| Formula | Case | Theory | Nearest-neighbor Pb-O distance (charge state +1) [angstrom] | off-centre displacement of the Pb atom at charge +1 [angstrom] | Nearest-neighbor Pb-O distance (charge state -1) [angstrom] | off-centre displacement of the Pb atom at charge -1 [angstrom] |
|---|---|---|---|---|---|---|
| cuprite (dicopper oxide) | Pb dopant on a Cu site | r²SCAN | 2.36 | 0.04 | 2.41 | 0.48 |